Computed values

Task: estimate the LAK + Landauer transport result for the Σ61 (650)[001] symmetric tilt grain boundary in fcc Rh (remark: the same calculation in r2SCAN missed its lab check; a lower structure may exist; may depend on the cell's size).
Answer: specific resistance 0.172 fΩ m², mean electron reflection probability 28.8 % and area-normalised Landauer conductance, G/A 1.672 ×10¹⁵ S/m²